## rhombohedral Sc$_8$As$_3$Te$_4$S (R-3m), neutral point defect H$_\text{i}$, periodic cell with 32 atoms
HSE06 results
density of states within about 0.4 eV of the Fermi level: 0.335 states/eV per atom

## cubic ZnCuLaMg (F-43m), point defect Ag$_\text{Mg}$, 1-in-8 replacement
optB88-vdW results
density of states within about 0.4 eV of the Fermi level: 0.521 states/eV per atom

## Sc2Rh4Pt2B (I4/mmm), C substituting for B, 1 in 4
r²SCAN results
density of states within about 0.4 eV of the Fermi level: 0.610 states/eV per atom

## monoclinic HfZnLaAs$_3$ (P2$_1$/m), neutral point defect V$_\text{As}$ (next to 2 Hf, 3 La and 1 Zn), periodic cell with 24 atoms
optB88-vdW results
density of states within about 0.4 eV of the Fermi level: 0.187 states/eV per atom

## hexagonal InHf$_4$MgN$_2$ (P-6m2), neutral point defect V$_\text{N}$, periodic cell with 32 atoms
r2SCAN+rVV10 results
density of states within about 0.4 eV of the Fermi level: 0.482 states/eV per atom

## NiAs-type TiSe
LDA results
density of states within about 0.4 eV of the Fermi level: 0.720 states/eV per atom

## tetragonal Ir$_4$CaSi$_2$ (P4$_2$/mnm)
PBEsol results
density of states within about 0.4 eV of the Fermi level: 0.633 states/eV per atom

## hexagonal Ag$_7$Pd$_2$ (P-62m), point defect Cd$_\text{Ag}$ (13-fold site), 1-in-21 replacement
HSE06 results
density of states within about 0.4 eV of the Fermi level: 0.250 states/eV per atom